Simulation summary

compound & method & remark & segregation energy from its most stable site in bulk Al (negative if bound) [eV] \\
\hline
diffusion of H along the fcc Al Σ5 (210)[001] symmetric tilt GB & DFT-r2SCAN & this method missed its lab check & -0.35 \\